r²SCAN run on N4Sc2Zr3 (No. 164), dilute Au impurity finished: enthalpy of solution of Au substituting for N = 2.97 eV, enthalpy of solution of Au substituting for N at the solubility limit = 4.44 eV, volume change per Au atom substituting for N = 18.7 Å^3